When MoSe₄Cl in No. 2 is calculated with r2SCAN+rVV10 shifted to the HSE06 gap, the calculated offset of the absorption onset above the band gap is 0.40 eV, the energy at which direct absorption first reaches 10 per micrometre is 2.51 eV, the direct absorption coefficient at 589 nm is 0.00 per μm and the limiting efficiency of a 0.5-micrometre-thick solar cell based on the direct absorption spectrum is 14.6 %.

We ran r2SCAN shifted to the HSE06 gap on CsFeUN₃ (cesium iron uranium nitride) in No. 11 and found that its calculated offset of the absorption onset above the band gap is 0.00 eV, its energy at which direct absorption first reaches 10 per micrometre is 1.48 eV, its direct absorption coefficient at 589 nm is 27 per μm and its limiting efficiency of a 0.5-micrometre-thick solar cell based on the direct absorption spectrum is 32.2 %.

When BiPbO₂At in No. 107 is calculated with r2SCAN shifted to the HSE06 gap+SOC, the calculated offset of the absorption onset above the band gap is 0.10 eV, the energy at which direct absorption first reaches 10 per micrometre is 2.08 eV, the direct absorption coefficient at 589 nm is 11 per μm and the limiting efficiency of a 0.5-micrometre-thick solar cell based on the direct absorption spectrum is 29.3 %.

We ran r2SCAN shifted to the HSE06 gap on SmTbS₃ (samarium terbium sulfide) in No. 62 (remark: 4f levels left out) and found that its calculated offset of the absorption onset above the band gap is 0.54 eV, its energy at which direct absorption first reaches 10 per micrometre is 3.01 eV, its direct absorption coefficient at 589 nm is 1.1 per μm and its limiting efficiency of a 0.5-micrometre-thick solar cell based on the direct absorption spectrum is 13.1 %.

When Cm₂SnS₅ in No. 55 is calculated with r2SCAN shifted to the HSE06 gap, the calculated offset of the absorption onset above the band gap is 0.36 eV, the energy at which direct absorption first reaches 10 per micrometre is 2.44 eV, the direct absorption coefficient at 589 nm is 3.7 per μm and the limiting efficiency of a 0.5-micrometre-thick solar cell based on the direct absorption spectrum is 19.9 %.

We ran r2SCAN+rVV10 shifted to the HSE06 gap on C10H10ClN3O2S in P-1 and found that its calculated offset of the absorption onset above the band gap is 0.01 eV, its energy at which direct absorption first reaches 10 per micrometre is 2.80 eV, its direct absorption coefficient at 589 nm is 0.00 per μm and its limiting efficiency of a 0.5-micrometre-thick solar cell based on the direct absorption spectrum is 8.6 %.

When InBi₂O₄Br in No. 123 is calculated with r2SCAN shifted to the HSE06 gap, the calculated offset of the absorption onset above the band gap is 0.69 eV, the energy at which direct absorption first reaches 10 per micrometre is 4.37 eV, the direct absorption coefficient at 589 nm is 0.00 per μm and the limiting efficiency of a 0.5-micrometre-thick solar cell based on the direct absorption spectrum is 2.1 %.

We ran r2SCAN+rVV10 shifted to the HSE06 gap on C30H30CoN4O10 in P-1 and found that its calculated offset of the absorption onset above the band gap is 0.53 eV, its energy at which direct absorption first reaches 10 per micrometre is 3.32 eV, its direct absorption coefficient at 589 nm is 0.00 per μm and its limiting efficiency of a 0.5-micrometre-thick solar cell based on the direct absorption spectrum is 3.8 %.

We ran r2SCAN+U shifted to the HSE06 gap on Cs₂PbV₃F₁₂ (cesium lead vanadium fluoride) in No. 12 and found that its calculated offset of the absorption onset above the band gap is 0.00 eV, its energy at which direct absorption first reaches 10 per micrometre is 1.07 eV, its direct absorption coefficient at 589 nm is 0.00 per μm and its limiting efficiency of a 0.5-micrometre-thick solar cell based on the direct absorption spectrum is 13.1 %.

We ran r2SCAN+U shifted to the HSE06 gap on CaMoO3 in C2/c and found that its calculated offset of the absorption onset above the band gap is 0.11 eV, its energy at which direct absorption first reaches 10 per micrometre is 1.72 eV, its direct absorption coefficient at 589 nm is 38 per μm and its limiting efficiency of a 0.5-micrometre-thick solar cell based on the direct absorption spectrum is 30.2 %.

When BaPd₂S₄ (barium palladium sulfide) in No. 11 is calculated with r2SCAN shifted to the HSE06 gap, the calculated offset of the absorption onset above the band gap is 0.28 eV, the energy at which direct absorption first reaches 10 per micrometre is 2.37 eV, the direct absorption coefficient at 589 nm is 1.7 per μm and the limiting efficiency of a 0.5-micrometre-thick solar cell based on the direct absorption spectrum is 18.3 %.

We ran r2SCAN shifted to the HSE06 gap on rhombohedral barium bismuth oxide and found that its calculated offset of the absorption onset above the band gap is 1.06 eV, its energy at which direct absorption first reaches 10 per micrometre is 1.83 eV, its direct absorption coefficient at 589 nm is 58 per μm and its limiting efficiency of a 0.5-micrometre-thick solar cell based on the direct absorption spectrum is 7.9 %.

When HfGeTe₄ in No. 36 is calculated with r2SCAN+rVV10 shifted to the HSE06 gap, the calculated offset of the absorption onset above the band gap is 0.39 eV, the energy at which direct absorption first reaches 10 per micrometre is 1.58 eV, the direct absorption coefficient at 589 nm is 21 per μm and the limiting efficiency of a 0.5-micrometre-thick solar cell based on the direct absorption spectrum is 20.1 %.

When PtSi₆₄ (platinum silicide) in No. 166 is calculated with r2SCAN shifted to the HSE06 gap, the calculated offset of the absorption onset above the band gap is 0.62 eV, the energy at which direct absorption first reaches 10 per micrometre is 2.74 eV, the direct absorption coefficient at 589 nm is 2.4 per μm and the limiting efficiency of a 0.5-micrometre-thick solar cell based on the direct absorption spectrum is 16.2 %.

When IrCs₂Br₂F₄ in No. 139 is calculated with r2SCAN+rVV10 shifted to the HSE06 gap, the calculated offset of the absorption onset above the band gap is 2.79 eV, the energy at which direct absorption first reaches 10 per micrometre is 4.71 eV, the direct absorption coefficient at 589 nm is 0.23 per μm and the limiting efficiency of a 0.5-micrometre-thick solar cell based on the direct absorption spectrum is 2.8 %.

We ran r2SCAN shifted to the HSE06 gap+SOC on Tl3BiSc2Se6 in C2/m and found that its calculated offset of the absorption onset above the band gap is 1.09 eV, its energy at which direct absorption first reaches 10 per micrometre is 1.95 eV, its direct absorption coefficient at 589 nm is 16 per μm and its limiting efficiency of a 0.5-micrometre-thick solar cell based on the direct absorption spectrum is 5.9 %.